Computed values

Formula, Symmetry, Method, Hg-site bond length averaged over the 4 nearest neighbours [angstrom]
monoclinic Hg6S4SeTe, Cm, r²SCAN, 2.636
monoclinic Mg4Hg4TeSSe6, Cm, GGA-PBEsol, 2.657
Cd2Hg3S2Te3, Cm, r²SCAN, 2.754